DFT results

Q: What does r2SCAN give for In3Pt12Nb (space group P4/mmm)?
A: The nearest neighbours (Nb–Pt) is 2.76 Å, the nearest neighbours (Pt–Pt) is 2.76 Å and the nearest neighbours (Pt–In) is 2.81 Å.

Q: What does r2SCAN give for CoTiSc (space group P-62m)?
A: The nearest neighbours (Ti–Co) is 2.34 Å and the nearest neighbours (Sc–Co) is 2.59 Å.

Q: What does r2SCAN give for LiPoO2Br (space group P21/m)?
A: The nearest neighbours (Li–O) is 1.91 Å, the nearest neighbours (Po–O) is 1.95 Å and the nearest neighbours (Li–Br) is 2.69 Å.

Q: What does r2SCAN give for Al2Ir2Co2FeTi (space group P-4m2)?
A: The nearest neighbours (Co–Al) is 2.53 Å, the nearest neighbours (Fe–Co) is 2.53 Å, the nearest neighbours (Fe–Ir) is 2.57 Å, the nearest neighbours (Ir–Al) is 2.57 Å and the nearest neighbours (Ti–Ir) is 2.57 Å.

Q: What does r2SCAN+U give for MnP4O11 (space group P21/c)?
A: The nearest neighbours (P–O) is 1.45 Å and the nearest neighbours (Mn–O) is 2.15 Å.

Task: estimate the r2SCAN result for WTaCsO6 (space group Imma).
Answer: nearest neighbours (W–O) 1.90 Å, nearest neighbours (Ta–O) 1.96 Å and nearest neighbours (Cs–O) 3.21 Å

Q: What does r2SCAN give for TiLaAs (space group P4/nmm)?
A: The nearest neighbours (Ti–As) is 2.70 Å and the nearest neighbours (La–As) is 3.09 Å.

Q: What does r2SCAN give for CrBiPoO6 (space group P-31c)?
A: The nearest neighbours (Cr–O) is 1.95 Å, the nearest neighbours (Po–O) is 2.09 Å and the nearest neighbours (Bi–O) is 2.38 Å.

Q: What does r2SCAN give for MoSeI (space group F-43m)?
A: The nearest neighbours (Mo–Se) is 2.47 Å and the nearest neighbours (Mo–I) is 2.99 Å.

Q: What does r2SCAN+rVV10 give for Sn3Ga2Br8 (space group C2/m)?
A: The nearest neighbours (Sn–Br) is 2.79 Å and the nearest neighbours (Ga–Br) is 2.86 Å.

Task: estimate the r2SCAN+rVV10 result for Tl3Ce2SnS6 (space group C2/m).
Answer: nearest neighbours (Ce–S) 2.78 Å, nearest neighbours (Sn–S) 2.88 Å and nearest neighbours (Tl–S) 3.17 Å

Q: What does r2SCAN give for In5IrNa (space group P4/mmm)?
A: The nearest neighbours (Ir–In) is 2.77 Å, the nearest neighbours (In–In) is 3.00 Å and the nearest neighbours (Na–In) is 3.22 Å.

Q: What does r2SCAN+rVV10 give for AsI3F6 (space group P-1)?
A: The nearest neighbours (As–F) is 1.72 Å, the nearest neighbours (I–F) is 2.65 Å and the nearest neighbours (I–I) is 2.67 Å.

Q: What does r2SCAN+rVV10 give for C4H5N2SCl (space group Cmcm)?
A: The nearest neighbours (H–N) is 1.05 Å, the nearest neighbours (C–H) is 1.08 Å, the nearest neighbours (C–N) is 1.33 Å, the nearest neighbours (C–S) is 1.65 Å and the nearest neighbours (H–Cl) is 1.98 Å.

Task: estimate the r2SCAN+rVV10 result for BiGa2As (space group R3m).
Answer: nearest neighbours (Ga–As) 2.45 Å and nearest neighbours (Ga–Bi) 2.65 Å

Q: What does r2SCAN+U give for MgFe4(PO4)4 (space group Pm)?
A: The nearest neighbours (P–O) is 1.49 Å, the nearest neighbours (Fe–O) is 1.91 Å and the nearest neighbours (Mg–O) is 1.95 Å.

Q: What does r2SCAN give for Ir9Rh2Ni (space group P4/mmm)?
A: The nearest neighbours (Ir–Ir) is 2.67 Å, the nearest neighbours (Ni–Ir) is 2.67 Å and the nearest neighbours (Rh–Ir) is 2.70 Å.

Task: estimate the r2SCAN+U result for Mo3MgSr6O14 (space group P1).
Answer: nearest neighbours (Mo–O) 1.87 Å, nearest neighbours (Mg–O) 2.00 Å and nearest neighbours (Sr–O) 2.32 Å

Task: estimate the r2SCAN result for Pt4PdLa2Sb3 (space group P-4m2).
Answer: nearest neighbours (Pt–Sb) 2.55 Å, nearest neighbours (Pd–Pt) 2.66 Å and nearest neighbours (La–Pt) 3.45 Å

Task: estimate the r2SCAN+rVV10 result for C13H15NO3 (space group P-1).
Answer: nearest neighbours (H–N) 1.03 Å, nearest neighbours (C–H) 1.08 Å, nearest neighbours (C–O) 1.22 Å, nearest neighbours (C–C) 1.33 Å and nearest neighbours (C–N) 1.35 Å

Q: What does r2SCAN give for Ru2NbSc (space group P4/mmm)?
A: The nearest neighbours (Nb–Ru) is 2.71 Å and the nearest neighbours (Sc–Ru) is 2.79 Å.

Q: What does r2SCAN give for V2Co2Pd (space group P4/mbm)?
A: The nearest neighbours (V–Co) is 2.34 Å and the nearest neighbours (Co–Pd) is 2.62 Å.

Task: estimate the r2SCAN result for Sn2Ni2La (space group P21/m).
Answer: nearest neighbours (Ni–Sn) 2.52 Å and nearest neighbours (La–Ni) 3.02 Å

Task: estimate the r2SCAN result for Ga2Ba5Ge7 (space group C2/m).
Answer: nearest neighbours (Ga–Ge) 2.46 Å, nearest neighbours (Ge–Ge) 2.58 Å, nearest neighbours (Ba–Ge) 3.37 Å and nearest neighbours (Ba–Ga) 3.40 Å

Task: estimate the r2SCAN result for Cd2CuRb3F9 (space group C2/m).
Answer: nearest neighbours (Cu–F) 1.90 Å, nearest neighbours (Cd–F) 2.20 Å and nearest neighbours (Rb–F) 2.96 Å

Q: What does r2SCAN give for Ni2Ti6N (space group C2/m)?
A: The nearest neighbours (Ti–N) is 2.07 Å and the nearest neighbours (Ti–Ni) is 2.43 Å.

Q: What does r2SCAN+rVV10 give for ordered Sr0.5Ca0.5SnS2 (space group P2/m)?
A: The nearest neighbours (Ca–S) is 2.88 Å, the nearest neighbours (Sn–S) is 2.91 Å and the nearest neighbours (Sr–S) is 2.94 Å.

Q: What does r2SCAN+U give for Mo9O26 (space group P2/c)?
A: The nearest neighbours (Mo–O) is 1.70 Å.

Q: What does r2SCAN give for Cu3Ni2La3 (space group Cmcm)?
A: The nearest neighbours (Ni–Cu) is 2.44 Å, the nearest neighbours (La–Ni) is 2.94 Å and the nearest neighbours (La–Cu) is 2.98 Å.

Task: estimate the r2SCAN result for WNi3 (space group Pmmn).
Answer: nearest neighbours (Ni–Ni) 2.47 Å and nearest neighbours (W–Ni) 2.49 Å

Q: What does r2SCAN give for Ca12Sr2Ba5 (space group P-1)?
A: The nearest neighbours (Ca–Ca) is 3.62 Å, the nearest neighbours (Sr–Ca) is 3.86 Å and the nearest neighbours (Ba–Ca) is 3.98 Å.

Task: estimate the r2SCAN result for Pt5IrMn2 (space group Pbam).
Answer: nearest neighbours (Ir–Pt) 2.72 Å, nearest neighbours (Mn–Pt) 2.72 Å and nearest neighbours (Pt–Pt) 2.74 Å